r2SCAN predicts that Ag₆SiO₈Se in No. 141 has a bulk modulus B of 83 GPa.
r2SCAN predicts that Pb₃La₄ in No. 220 has a bulk modulus B of 47 GPa.
r2SCAN gives Co₂MgY₂ in No. 71 a bulk modulus B of 64 GPa.
r2SCAN gives Gd2GeB2O8 in P21/c a bulk modulus B of 137 GPa.
r²SCAN+rVV10 gives RhMoP in No. 62 a bulk modulus B of 262 GPa.
r2SCAN predicts that BiAgO₂ in No. 11 has a bulk modulus B of 45 GPa.
r2SCAN predicts that Bi₃Hf₄Te in No. 187 has a bulk modulus B of 87 GPa.
r²SCAN+rVV10 gives GaCdSbTe in No. 160 a bulk modulus B of 48 GPa.
r²SCAN+U predicts that MnSiF₆ in No. 148 has a bulk modulus B of 27 GPa.
r2SCAN predicts that CoTc₃ in No. 194 has a bulk modulus B of 298 GPa.
r²SCAN+rVV10 gives DyZnSn in P63/mmc a bulk modulus B of 75 GPa.
r²SCAN+rVV10 gives IrNiSr in No. 74 a bulk modulus B of 125 GPa.
r2SCAN predicts that AlPd₈ in No. 139 has a bulk modulus B of 185 GPa.
r2SCAN gives TaNaN₂ in No. 166 a bulk modulus B of 148 GPa.
r2SCAN gives Ti₉ScN₉ in No. 2 a bulk modulus B of 259 GPa.
r2SCAN predicts that Ta4ReAs4 in I4/m has a bulk modulus B of 146 GPa.
r²SCAN+rVV10 gives La₂Ge₅ in No. 65 a bulk modulus B of 70 GPa.
r2SCAN gives Sn₆NiBa₂ in No. 38 a bulk modulus B of 44 GPa.
r²SCAN+rVV10 gives CoZnB₄C₁₆N₁₆ in No. 164 a bulk modulus B of 22 GPa.
r2SCAN gives Mn2Ti3O8 in P4332 a bulk modulus B of 131 GPa.
r²SCAN+rVV10 predicts that GeAsTe₃ in No. 148 has a bulk modulus B of 28 GPa.
r2SCAN gives scheelite-type ZnSrF₄ a bulk modulus B of 66 GPa.
r2SCAN gives YSrF₅ in No. 15 a bulk modulus B of 83 GPa.
r2SCAN predicts that TaNbSe3 in P21/m has a bulk modulus B of 68 GPa.
r2SCAN predicts that Ga4NbO8 in C2/m has a bulk modulus B of 165 GPa.
r2SCAN gives Al₂GaFe₃ in No. 47 a bulk modulus B of 137 GPa.
r²SCAN+rVV10 gives KSbTe2 in R-3m a bulk modulus B of 31 GPa.
r²SCAN+rVV10 predicts that BiRhDy in No. 189 has a bulk modulus B of 113 GPa.
r²SCAN+rVV10 gives chalcopyrite GaCuS₂ in No. 122 a bulk modulus B of 89 GPa. In the lab, GaCuS2 (I-42d) shows a bulk modulus of 96 GPa (gallite, isothermal, static compression).
r2SCAN gives Zr3Ru5Si2 in P4/mbm a bulk modulus B of 214 GPa.
r2SCAN gives Cu₉SrGe₄ in No. 140 a bulk modulus B of 119 GPa.
PBEsol gives Ta₄CN in No. 12 a bulk modulus B of 281 GPa.